Calculated properties

When randomly placed interstitial O atoms in Ni3Al (Pm-3m) (12.0 per 100 lattice sites, begun with parallel moments) is calculated with DFT (PBEsol), the shortest O–O distance is 2.47 Å, the minimum O–Al nearest-neighbor distance is 1.84 Å, the minimum O–Ni nearest-neighbor distance is 1.84 Å, the shortest Al–Al distance is 3.17 Å, the minimum Al–Ni nearest-neighbor distance is 2.24 Å and the shortest Ni–Ni distance is 2.32 Å.
When the aqueous cleavage of the Cd-Se bond of Cd(OH)(H2O)2-SeH (a cluster model of CdSe) by acid hydrolysis with H3O⁺ (3 further explicit waters, etchant at 1 mol/L, hydrolysis) is calculated with PBE0-D3(BJ)/SMD//B3LYP-D4 (remark: this method missed its lab check; includes the metal's uptake of water; the metal may hold too few waters), the Gibbs free energy of association of the separated reactants into the reactant complex at 25 °C is -44.8 kJ/mol and the Gibbs free energy change from the separated reactants to the product complex at 25 °C is -2.8 kJ/mol.
We ran DFT (PBEsol) on polar orthorhombic (Pca21) ZrO₂ with V on 6.25% of the cation sites and N on 3.12% of the anion sites (cell relaxed to zero stress, single Zr₃₀V₂O₆₂N₂ SQS, all units switched together through Pbcm, oxygen penetrating the cation planes) (remark: the same calculation in r2SCAN+rVV10 missed its lab check; real films switch at far lower fields) and found that its theoretical intrinsic coercivity from the steepest slope of the polarization-reversal path, forward is 13.6 MV/cm and its E_c,int from the path's maximum slope, backward direction is 13.5 MV/cm.
We ran DFT (r2SCAN) on a Ga atom (bonded to 4 O; 3.12 Å from the defect) at interstitial H (charge -1; as H on metal; nearest metals Zn at 1.6 Å, In at 2.2 Å, Zn at 2.6 Å, Ga at 2.7 Å and Ga at 3.1 Å) in a-In–Ga–Zn–O with cation ratio In:Ga:Zn = 1:3:6 (remark: such values missed their lab check; a learned potential made the glass; usually not the lowest form at this charge; includes a lasting rearrangement of the glass) and found that its ⁷¹Ga quadrupole coupling C_Q (eQV_zz/h) is -12.4 MHz and its electric-field-gradient (EFG) asymmetry η is 0.74.